Calculated properties

1. BSe (P-3m1): HSEsol calculated bandgap 2.81 eV
2. Ir5 Mo4 V1(110) surface (P4/mmm), 7.7 Å thick film: HSE06 hybrid DFT electron work function 4.73 eV
3. Ge2 Mg1 Sr1 Zn1(100) surface (I-4m2), 4.4 Å thick film: r²SCAN+SOC surface energy σ 0.84 J/m²
4. FrK2NbO4 (I-42m), (100) surface, 13.0 Å film: HISS calculated minimum vertical band gap 5.065 eV
5. Si2 Ta2 W1 (P4/mbm), neutral tantalum-on-tungsten antisite defect, 30 atoms per supercell: r2SCAN meta-GGA density of states within about 0.4 eV of the Fermi energy 0.499 states/eV per atom
6. Ga2 Mg1 Ni2 Y1(10-10) surface (P-3m1), 3.6 Å thick film: vdW-DF2 electron work function 4.52 eV
7. Hf2 Pd3 Pt3 (P63/mmc): r2SCAN meta-GGA density of states within about 0.4 eV of the Fermi energy 0.159 states/eV per atom
8. Cl1 Sb1 Te1, ultrathin sheet: r2SCAN meta-GGA unit-cell parameter a 4.175 angstrom, thickness d from the bottommost to the topmost atom 3.306 angstrom
9. Cd1 Se2 Te6 Zn7 (Pmm2), neutral zinc vacancy (site 5 of 5), 32 atoms per supercell: r2SCAN meta-GGA mean outward NN displacement Δr around the defect -0.091 angstrom, max. displacement of host atoms 0.163 angstrom
10. Nb3WMo4 (P4/mmm), Ti substituting for W, 1 in 4: HSE06 hybrid DFT density of states within about 0.4 eV of the Fermi energy 0.536 states/eV per atom
11. Ca2SiO4 (C2/c), (001) surface, 8.9 Å film: HSE06 hybrid DFT avg. NN distance rNN 1.823 angstrom, slab thickness between the outermost nuclei 7.906 angstrom, minimum interatomic distance 1.624 angstrom
12. Al2 In2 N3 Sb1 (Pm): HSEsol density of states within about 0.4 eV of the Fermi energy 0.107 states/eV per atom
13. Al2 La3 Mg1 (P-3m1), neutral lanthanum vacancy (next to 4 Al and 4 Mg), 48 atoms per supercell: PBEsol+D3(BJ) density of states within about 0.4 eV of the Fermi energy 0.843 states/eV per atom
14. Cr2 O6 Re1 (P42/mnm): HISS total magnetic moment per atom 0.78 μ_B/atom
15. Al2 C1 Nb3 (P4132), chromium replacing niobium, 1 of 24 replaced: DFT (PBEsol) (remark: doubtful: the moment doesn't fit the electron count, so bands are partly filled on this k-mesh) calculated occupied-unoccupied gap 0.000 eV
16. Pb8 Ru1 (P-62m): r²SCAN+SOC density of states within about 0.4 eV of the Fermi energy 0.535 states/eV per atom
17. Ag3Al (R-3m), (11-20) surface, 7.2 Å film: DFT-LDA (remark: doubtful: it includes the strain energy of another functional's geometry) surface energy σ 1.24 J/m²
18. Mg3VRh4 (P4/mmm), neutral V vacancy, 32-atom cell: r2SCAN meta-GGA density of states within about 0.4 eV of the Fermi energy 0.519 states/eV per atom, total spin magnetic moment of the cell 0.000 μ_B, highest spin magnetic moment among all atomic sites 0.000 μ_B
19. chalcopyrite CuGaS2 (I-42d), scandium replacing copper, 1 of 10 replaced: MACE-MPA-0 (machine-learned potential) ΔE_sub -1.67 eV
20. Ba1 Ca3 In4 Rh8 (R-3m): DFT (PBEsol) density of states within about 0.4 eV of the Fermi energy 0.789 states/eV per atom, mixing enthalpy with respect to R-3m BaRh2In and R-3m CaRh2In 9.191 meV/atom
21. Pd1 Se6 Zr2(100) surface (C2/m), 9.9 Å thick film: DFT (PBEsol) E_vac − E_VBM 4.99 eV
22. In2 Na2 S6 Si1 (Cc), antimony replacing sulfur (site 1 of 6), 1 of 24 replaced: DFT (PBEsol) total spin magnetic moment of the cell 1 μ_B, highest spin magnetic moment among all atomic sites 0.398 μ_B
23. Ga2 Pd1 Sc3 (P4/mmm): r2SCAN meta-GGA bulk modulus K 95 GPa
24. RuCu3Al4 (P4/mmm), Ga substituting for Al, 1 in 16: r2SCAN meta-GGA unit-cell parameter a 4.166 angstrom, unit-cell edge length c 5.987 angstrom, doped-site bond distance d_avg, averaged over the 8 nearest neighbours 2.572 angstrom, volume change per atom 0.110 %